(010) MnBSi surface (P2₁/m, no. 11), film 5.7 angstroms in thickness by mBEEF (remark: doubtful) → DOS within ~0.2 eV of EF 0.333 states/eV per atom, electron spin polarization in an energy window around EF -12.54 %, largest local spin magnetic moment μ_spin 2.757 Bohr magnetons